DFT results

Calculations on an In atom (bonded to 6 O; 3.87 Å from the defect) at an O vacancy holding one H (charge -1; as H on metal; the missing O was bonded to 3 In and 1 Zn; nearest metals Zn at 1.8 Å, In at 1.8 Å, In at 2.2 Å, Zn at 2.9 Å and In at 3.2 Å) in a-InZnO (In:Zn = 2:1) with LAK on r²SCAN geometries (remark: such values missed their lab check, which had only other elements; a learned potential made the glass; it may ionize in a larger cell; metals trap two of the electrons, and in HSE06 such forms are almost never as stable as charge +1) yield a ¹¹⁵In quadrupole coupling C_Q (eQV_zz/h) of 228 MHz. Calculations on an O atom (neighbours Zn at 2.09 Å (which has 3 O), In at 2.12 Å (5 O), In at 2.15 Å (6 O), In at 2.20 Å (6 O); 2.58 Å from the defect) at an O vacancy holding one H (charge +1; as H on metal; the missing O was bonded to 1 In, 1 Ga and 2 Zn; nearest metals Zn at 1.8 Å, Zn at 2.1 Å, In at 2.5 Å, Ga at 2.9 Å and Zn at 3.4 Å) in amorphous In-Ga-Zn oxide (In:Ga:Zn = 4:2:3) with HSE06 ΔSCF on r²SCAN geometries (remark: not checked against measurements; a learned potential made the glass; without the cell's charged background, about 0.2 eV higher per unit of positive charge) yield an O 1s core-level binding energy shift relative to the O average in the defect-free film of 0.15 eV. Calculations on the Cl-S pair (Cl on Cu's site and S on Cu's site) in Cu (Fm-3m) (108-site supercell, 3.39 Å apart, on lattice sites 3.57 Å apart, sharing 4 host neighbours) with PBEsol on rescaled r²SCAN geometries (remark: the same calculation in r2SCAN missed its lab check on indium's pairs in Cu and Ag; the interaction reaches far, so further shells and periodic images may matter) yield a binding energy of the complex (positive if association is favoured) of 0.182 eV. Calculations on the aqueous cleavage of the Ti-O bond of Ti(OH)3-OSi(OH)3 (a cluster model of a silicate of Ti) by acid hydrolysis with H3O⁺ (microsolvated by 3 additional H2O, c(etchant) = 1 mol/L, bond hydrolysis) with LC-ωPBE-D3(BJ)/SMD//B3LYP-D4 (remark: this method missed its lab check; the change with temperature is unreliable; the metal has fewer neighbors than in many solids, so may react far more easily than its film; the metal may hold too few waters; ωB97M-V's barriers on metals are below measured ones; forms with a further bridge, which can be much lower, were left out) yield a lg(k/s⁻¹) per bond from Eyring theory at 80 °C and c(etchant) = 1 mol/L of 5.4 and a lg(k/s⁻¹) per bond from Eyring theory at 160 °C and c(etchant) = 1 mol/L of 4.7. With RPBE ΔSCF on r²SCAN+rVV10 geometries, we obtain for a C atom (in C2H5O; bonded to 2 H, O and C) of reacted Si(OEt)4 (split into C6H15O3Si (on W) and C2H5O (on W)) on pristine tungsten (110) substrate (at a coverage of 0.88/nm²) (remark: not checked against measurements; other products may be lower) a core-level C 1s binding-energy shift (relative to C bonded to 2 H, O and C in gaseous Si(OEt)4, after adding the adsorbate-free surface's work function) of -0.88 eV. Calculations on an O atom (bonded to 3 In and 1 Ga; 3.29 Å from the defect) at interstitial H (charge +1; as a hydroxyl; nearest metals Zn at 2.4 Å, Zn at 2.5 Å, In at 2.7 Å, Ga at 2.7 Å and Zn at 2.8 Å) in a-InGaZnO4 cooled at a rate of 3 × 10¹² K/s with r²SCAN (remark: such values missed their lab check; a learned potential made the glass; includes a lasting rearrangement of the glass) yield a NQCC C_Q for ¹⁷O of -2.64 MHz and an asymmetry parameter of the nuclear quadrupole interaction of 0.21. With RPBE on rescaled r²SCAN geometries, we obtain for oxygen trapped by the silicon vacancy in CoSi (P213) (1 Si and 3 Co around the O atom, energy to form the vacancy counted, O2 gas as the O source, removed Si placed in a pure Si reservoir) (remark: not checked against measurements) a dissolution energy neglecting zero-point vibrations of 2.10 eV and an energy of dissolution (r2SCAN ZPVE included) of 2.14 eV. Calculations on the gas-phase dissociation Ru(CO)3(PMe3)⁺ → Ru(CO)2(PMe3) + CO⁺ with ωB97M-V//ωB97X-D3(BJ) (remark: not checked against measurements) yield an energy of dissociation at 0 K of 9.72 eV. Calculations on a β-Si3N4(10-10) slab with 0.8 HF adsorbed per nm² of its initially bare face (simulation cell with a 1.32 nm² cross-section parallel to the surface) with r²SCAN+rVV10 (remark: a rebuilt layer, which a real surface needn't reach; from a provisional projection) yield a pre-modification mean ICOHP of the back bonds to Si that survive, at surface N that becomes bonded to 1 added H of -10.63 eV and a mean ICOHP per intact N–Si back bond in the modified surface, surface N carrying 1 added H of -8.66 eV. With ωB97X-D3(BJ), we obtain for the gas-phase ligand exchange MoCl4 + SiH2Cl2 → MoHCl3 + SiHCl3 a Mo–Cl interatomic distance for the bond that reacts in the first reactant of 2.22 angstrom, a MBO of the reacting Mo–Cl bond in reactant 1 of 1.12, a Hirshfeld atomic charge on molybdenum in reactant 1 of 0.61 e, a Si–H bond length (reacting bond, second reactant) of 1.47 angstrom, a Si–H Mayer bond order in the second reactant (reacting bond) of 0.94 and a Hirshfeld charge on Si in the second reactant of 0.35 e. Calculations on Ta impurity at the hcp Ru (11-21)[1-100] symmetric tilt GB (substitutional solute on the Ru site, 2.39 atoms nm⁻²) with r²SCAN + Landauer transport (remark: this method missed its lab check on pure metals' clean boundaries; may not be converged) yield an impurity-induced excess boundary resistance (resistance × area) of 0.101 fΩ m², a resistance-area product of 0.497 fΩ m², a ⟨R⟩, average electron reflection probability of 43.8 % and a conductance per area from the Landauer formula of 0.8810 ×10¹⁵ S/m². Calculations on the amorphous phase of Ru70Ta30 (spin-unpolarized, bonds defined by d ≤ r_cov(A) + r_cov(B) + 0.45 Å) with r²SCAN (remark: a learned potential made the glass) yield a mean Ru–Ru bond distance of 2.78 angstrom, an average Ru-Ta distance of 2.84 angstrom and a mean Ta–Ta bond distance of 3.23 angstrom. With r²SCAN+rVV10, we obtain for adsorbed SiF4 on unpassivated Ge(100) with a p(2×2) buckled-dimer reconstruction (molecular adsorption, coverage 0.78 nm⁻²) (remark: this method missed its lab check) an adsorbate binding energy Eb (more negative = stronger binding) of -0.31 eV. Calculations on the reaction [C2H3O2]* + Hf(OtBu)4 → OtBu* + [C2H3O2]Hf(OtBu)3 (Hf(OtBu)4 = tetrakis(tert-butoxo)hafnium) at a full inhibitor layer of acetic acid (bound by AcOH + OH* → C2H3O2* + H2O; 3.4 per nm²) on amorphous SiO2 with 4.1 OH per 100 Å² of surface (cell footprint 1.45 nm²) with optB88-vdW//r²SCAN+rVV10 (remark: not checked against measurements; an unconfirmed saddle; one patch of a glass that a learned potential made; the slab has a lower form) yield an energy of the transition state with respect to the separated reactants of -0.48 eV and an activation barrier relative to the adsorbed state of 1.10 eV. Calculations on the reaction Hf(py)* + 4 F* → Hf vacancy + HfF4(py)(g) (py = pyridine) at a top Hf atom (originally bonded to 6 F) on HfF4 (100) surface (simulation cell with a 1.52 nm² cross-section parallel to the surface) with ωB97M-V//r²SCAN+rVV10 (remark: not checked against measurements) yield an energy to desorb the etch product of 4.43 eV. With harmonic transition-state theory on RPBE//rev-vdW-DF2, we obtain for the dissociation step *MoO2(C2H5)Br → *MoO2Br + *C2H5 on the (110) facet of Mo a log10 of the forward rate constant in s⁻¹ at 200 °C of 6.2, a log10 of the forward rate constant in s⁻¹ at 300 °C of 7.4, a log10 of the forward rate constant in s⁻¹ at 400 °C of 8.3 and a base-10 logarithm of the per-site reverse rate constant in s⁻¹ at 300 °C and unit coverages of 5.1.